DFT results

- TlInTeO6 in Cmmm, no. 65, (112) facet: r²SCAN+rVV10 surface energy 1.26 J/m2
- Pd2Hg2Al in I4/mmm, (001) surface: r2SCAN surface energy 0.57 J/m2